First-principles data

| compound | symmetry | system | functional | height above the unrelaxed step edge [Å] | offset from the unrelaxed step edge towards the lower terrace [Å] | shortest Ru-Cu distance [Å] |
|---|---|---|---|---|---|---|
| Cu | No. 225 | foreign Ru atom on the (111) crystal face, vicinal (332) face without reconstruction, 11.7 Å terraces separated by close-packed B ledges (triangular microfacets), one Ru solute per 7.6 Å of ledge, replacing an outermost-layer Cu atom at the foot of the ledge | GGA-PBEsol | -2.05 | 0.78 | 2.50 |